r2SCAN+rVV10 gives non-crystalline (ZrO2)0.901(Sc2O3)0.099 (remark: a learned potential made the glass) a ⟨Z*⟩ of O of -2.59 e, a ⟨Z*⟩ of Sc of 3.90 e and a ⟨Z*⟩ of Zr of 5.16 e. r2SCAN+rVV10 predicts that non-crystalline (TiO2)0.494(La2O3)0.124(SiO2)0.225(HfO2)0.157 (remark: a learned potential made the glass) has a ⟨Z*⟩ of Hf of 5.09 e, a ⟨Z*⟩ of La of 4.33 e, a ⟨Z*⟩ of O of -2.32 e, a ⟨Z*⟩ of Si of 3.61 e and a ⟨Z*⟩ of Ti of 4.59 e. r2SCAN+rVV10 gives non-crystalline Si48N52 (at.%, ρ = 2.539 g/cm³) (remark: a learned potential made the glass) a ⟨Z*⟩ of N of -2.58 e and a ⟨Z*⟩ of Si of 2.80 e. r2SCAN+rVV10 gives non-crystalline (TiO2)0.536(GeO2)0.372(Al2O3)0.093 (remark: a learned potential made the glass) a ⟨Z*⟩ of Al of 3.11 e, a ⟨Z*⟩ of Ge of 3.80 e, a ⟨Z*⟩ of O of -2.15 e and a ⟨Z*⟩ of Ti of 4.68 e. r2SCAN+rVV10 predicts that non-crystalline (Al2O3)0.87(La2O3)0.13 (remark: a learned potential made the glass) has a ⟨Z*⟩ of Al of 2.73 e, a ⟨Z*⟩ of La of 3.93 e and a ⟨Z*⟩ of O of -1.92 e. r2SCAN+rVV10 predicts that non-crystalline (Ga2O3)0.247(ZnO)0.387(SnO2)0.28(Al2O3)0.087 (remark: a learned potential made the glass) has a ⟨Z*⟩ of Al of 2.81 e, a ⟨Z*⟩ of Ga of 2.96 e, a ⟨Z*⟩ of O of -1.99 e, a ⟨Z*⟩ of Sn of 3.90 e and a ⟨Z*⟩ of Zn of 2.11 e. r2SCAN+rVV10 gives non-crystalline As29Sb22Te19Se30 (remark: a learned potential made the glass) a ⟨Z*⟩ of As of 0.63 e, a ⟨Z*⟩ of Sb of 2.96 e, a ⟨Z*⟩ of Se of -2.01 e and a ⟨Z*⟩ of Te of -1.36 e. r2SCAN+rVV10 predicts that amorphous As24Se76 (remark: a learned potential made the glass) has a ⟨Z*⟩ of As of 1.74 e and a ⟨Z*⟩ of Se of -0.55 e. r2SCAN+rVV10 gives non-crystalline Ge38Sb19Se43 (remark: a learned potential made the glass) a ⟨Z*⟩ of Ge of 1.73 e, a ⟨Z*⟩ of Sb of 1.31 e and a ⟨Z*⟩ of Se of -2.02 e. r2SCAN+rVV10 gives amorphous Nb26Pb16Te58 oxide (remark: a learned potential made the glass) a ⟨Z*⟩ of Nb of 5.90 e, a ⟨Z*⟩ of O of -2.31 e, a ⟨Z*⟩ of Pb of 3.35 e and a ⟨Z*⟩ of Te of 4.29 e. r2SCAN+rVV10 gives amorphous Sb53Te22S18Se7 (remark: a learned potential made the glass) a ⟨Z*⟩ of S of -2.70 e, a ⟨Z*⟩ of Sb of 2.21 e, a ⟨Z*⟩ of Se of -2.71 e and a ⟨Z*⟩ of Te of -2.16 e. r2SCAN+rVV10 predicts that non-crystalline Ge20Te21Se59 (remark: a learned potential made the glass) has a ⟨Z*⟩ of Ge of 2.47 e, a ⟨Z*⟩ of Se of -1.02 e and a ⟨Z*⟩ of Te of 0.57 e. r2SCAN+rVV10 gives non-crystalline (SnO2)0.608(Ga2O3)0.17(MgO)0.222 (remark: a learned potential made the glass) a ⟨Z*⟩ of Ga of 3.00 e, a ⟨Z*⟩ of Mg of 2.19 e, a ⟨Z*⟩ of O of -2.02 e and a ⟨Z*⟩ of Sn of 4.00 e. r2SCAN+rVV10 predicts that non-crystalline (ZrO2)0.969(Al2O3)0.031 (remark: a learned potential made the glass) has a ⟨Z*⟩ of Al of 3.02 e, a ⟨Z*⟩ of O of -2.56 e and a ⟨Z*⟩ of Zr of 5.19 e. r2SCAN+rVV10 gives non-crystalline (ZnO)0.845(In2O3)0.07(SnO2)0.086 (remark: a learned potential made the glass) a ⟨Z*⟩ of In of 3.17 e, a ⟨Z*⟩ of O of -2.08 e, a ⟨Z*⟩ of Sn of 3.91 e and a ⟨Z*⟩ of Zn of 2.11 e. r2SCAN+rVV10 predicts that amorphous Si75Al25 oxynitride with 47% N (remark: a learned potential made the glass) has a ⟨Z*⟩ of Al of 2.74 e, a ⟨Z*⟩ of N of -2.23 e, a ⟨Z*⟩ of O of -1.90 e and a ⟨Z*⟩ of Si of 3.23 e. r2SCAN+rVV10 predicts that non-crystalline Ge33Te14Se53 (remark: a learned potential made the glass) has a ⟨Z*⟩ of Ge of 2.33 e, a ⟨Z*⟩ of Se of -1.37 e and a ⟨Z*⟩ of Te of -0.28 e. r2SCAN+rVV10 gives non-crystalline (In2O3)0.307(ZnO)0.392(ZrO2)0.301 (remark: a learned potential made the glass) a ⟨Z*⟩ of In of 3.29 e, a ⟨Z*⟩ of O of -2.27 e, a ⟨Z*⟩ of Zn of 2.16 e and a ⟨Z*⟩ of Zr of 4.94 e. r2SCAN+rVV10 gives non-crystalline Al0.69Hf0.31O1.204N0.301 (remark: a learned potential made the glass) a ⟨Z*⟩ of Al of 2.83 e, a ⟨Z*⟩ of Hf of 4.52 e, a ⟨Z*⟩ of N of -2.53 e and a ⟨Z*⟩ of O of -2.15 e. r2SCAN+rVV10 predicts that non-crystalline (Ta2O5)0.5(Bi2O3)0.3(Al2O3)0.12(Nb2O5)0.08 (remark: a learned potential made the glass) has a ⟨Z*⟩ of Al of 3.11 e, a ⟨Z*⟩ of Bi of 4.27 e, a ⟨Z*⟩ of Nb of 5.75 e, a ⟨Z*⟩ of O of -2.46 e and a ⟨Z*⟩ of Ta of 6.00 e. r2SCAN+rVV10 gives non-crystalline Si0.75La0.25O0.463N0.941 (remark: a learned potential made the glass) a ⟨Z*⟩ of La of 4.02 e, a ⟨Z*⟩ of N of -2.53 e, a ⟨Z*⟩ of O of -2.20 e and a ⟨Z*⟩ of Si of 3.18 e. r2SCAN+rVV10 predicts that non-crystalline (Al2O3)0.383(BaO)0.355(SiO2)0.227(B2O3)0.035 (remark: a learned potential made the glass) has a ⟨Z*⟩ of Al of 2.57 e, a ⟨Z*⟩ of B of 2.10 e, a ⟨Z*⟩ of Ba of 2.61 e, a ⟨Z*⟩ of O of -1.81 e and a ⟨Z*⟩ of Si of 3.04 e. r2SCAN+rVV10 gives non-crystalline Hf0.64Sc0.28Al0.08O1.279N0.361 (remark: a learned potential made the glass) a ⟨Z*⟩ of Al of 2.83 e, a ⟨Z*⟩ of Hf of 4.83 e, a ⟨Z*⟩ of N of -3.13 e, a ⟨Z*⟩ of O of -2.55 e and a ⟨Z*⟩ of Sc of 3.81 e. r2SCAN+rVV10 predicts that non-crystalline Ge21S79 (remark: a learned potential made the glass) has a ⟨Z*⟩ of Ge of 2.39 e and a ⟨Z*⟩ of S of -0.64 e.